TiIrSi$_2$ in P2$_1$/m, no. 11 by r2SCAN => density of states within about 0.2 eV of the Fermi energy 0.476 states/eV per atom
Fe$_3$Pt$_2$Co$_3$ in P$\bar{4}$m2, no. 115, ε$_{biax}$ = -1% in the (001) plane by PBEsol => density of states within about 0.2 eV of the Fermi energy 0.974 states/eV per atom, DOS spin polarization near E$_F$ -55.70 %, maximum site-projected spin moment 2.695 Bohr magnetons
TaNb$_3$N$_4$ in Pmmm, no. 47 by rSCAN => density of states within about 0.2 eV of the Fermi energy 0.417 states/eV per atom
MnAuAl$_4$ in I422, no. 97 by LDA => density of states within about 0.2 eV of the Fermi energy 0.466 states/eV per atom, DOS spin polarization near E$_F$ 10.75 %, maximum site-projected spin moment 1.848 Bohr magnetons
NbMoN$_2$ in P$\bar{3}$m1, no. 164 by PBEsol => density of states within about 0.2 eV of the Fermi energy 0.397 states/eV per atom
MoTaSe$_4$ in P$\bar{6}$m2, no. 187 by vdW-DF-cx => density of states within about 0.2 eV of the Fermi energy 0.439 states/eV per atom
CdGePAs in R3m, no. 160, under +4.5% shear between [11$\bar{2}$0] and [0001] by PBEsol => density of states within about 0.2 eV of the Fermi energy 0.199 states/eV per atom, E(ε) − E(0) 3.406 meV/atom, τ$_{shear}$ 0.996 GPa
MgPt$_3$N$_3$F$_3$ in Pm, no. 6, ε$_{biax}$ = -2% in the (001) plane by PBE => density of states within about 0.2 eV of the Fermi energy 0.325 states/eV per atom, E(ε) − E(0) 12.94 meV/atom, average in-plane normal stress (+ tensile, − compressive) -7.154 GPa
ZnGePAs in R3m, +1% biaxial strain in the (0001) plane by LDA => density of states within about 0.2 eV of the Fermi energy 0.206 states/eV per atom, average electron speed at the Fermi level 4.567 10⁵ m/s, E(ε) − E(0) 2.065 meV/atom, average in-plane normal stress (+ tensile, − compressive) 1.536 GPa
AlTaS$_4$ in Cmmm, no. 65, uniaxial strain ∥ [100]: -2% by PBEsol => density of states within about 0.2 eV of the Fermi energy 0.159 states/eV per atom, E(ε) − E(0) 6.571 meV/atom, axial stress under uniaxial loading (tensile positive) -5.300 GPa
Ag$_5$Ge$_2$ in R$\bar{3}$m, no. 166 by r2SCAN => density of states within about 0.2 eV of the Fermi energy 0.312 states/eV per atom
TaNbC2 in P-6m2, -1.5% biaxial strain in the (0001) plane by RPBE => density of states within about 0.2 eV of the Fermi energy 0.812 states/eV per atom
PtPd$_2$ in P$\bar{3}$m1, no. 164 by PBEsol => density of states within about 0.2 eV of the Fermi energy 1.949 states/eV per atom, average electron speed at the Fermi level 3.111 10⁵ m/s
InGaNSb in P3m1, no. 156 by PBE+D4 => density of states within about 0.2 eV of the Fermi energy 0.216 states/eV per atom
Sc2AlP3 in P-6m2, at 2.5 GPa by r2SCAN => density of states within about 0.2 eV of the Fermi energy 0.158 states/eV per atom
Ni$_3$Cu$_3$Sn$_2$ in Pmm2, no. 25, ε$_{biax}$ = +2% in the (100) plane by PBEsol => density of states within about 0.2 eV of the Fermi energy 0.530 states/eV per atom, E(ε) − E(0) 6.800 meV/atom, average in-plane normal stress (+ tensile, − compressive) 4.191 GPa